transition-state theory on HSE06-D3(BJ)//r2SCAN+rVV10 predicts that the reaction Si-H* + GaEt3 → Si-GaEt2* + C2H6 (ligand exchange on a hydrogen-ended surface) on Si(100)-(2×1):H (one H per dimer atom) (1.18 nm² supercell) (remark: not checked against measurements) has a log10(k/s⁻¹) from the adsorbed state at 100 °C of -0.1, a log10(k/s⁻¹) from the adsorbed state at 200 °C of 2.6, a log10(k/s⁻¹) from the adsorbed state at 300 °C of 4.4 and a log10(k/s⁻¹) from the adsorbed state at 400 °C of 5.6.

transition-state theory on rev-vdW-DF2//r2SCAN+rVV10 predicts that the etch step (*O)2Si(CH3)2 + HF(g) + NH3(g) → (*O)2SiF(CH3) + CH4(g) + NH3(g) (HF replacing CH3, with NH3 as the proton's relay) on amorphous SiO2 with 4.1 Si-CH3 per nm² (at the Si that starts bonded to O at 1.64, O at 1.65, C at 1.84 and C at 1.85 Å, whose 1.84 Å bond breaks, 1.45 nm² cell) (remark: r2SCAN+rVV10 missed its lab check on barriers; a higher saddle may lie on the way; may include the release of crowding strain; one patch of a glass that a learned potential made; one site of one small amorphous model) has a log10(k/s⁻¹) for barrier crossing from the adsorbed state at 25 °C of -11.7, a log10(k/s⁻¹) for barrier crossing from the adsorbed state at 250 °C of -2.0 and a log10(k/s⁻¹) for barrier crossing from the adsorbed state at 600 °C of 3.1.